Calculated properties

compound; space group; case; theory; result
ZrAgAl; No. 189; -; r²SCAN; "lattice parameter along the a axis 6.794 angstrom; c lattice constant 4.211 angstrom; volumetric mass density 6.691 g/cm³; mean nearest-neighbor separation 2.712 angstrom"
PbMgSn2SeS3; Cm; -; PET-OMat-S (machine-learned potential); E_form -0.66 eV/atom
In3Te2; No. 166; under an applied pressure of 3 GPa; HSE; density of electronic states g(E) within roughly 0.2 eV on either side of the Fermi level 0.287 states/eV per atom
Zr2V2B3; C2/m; +2% biaxial strain in the (010) plane; OFR2; computed bandgap 0.00 eV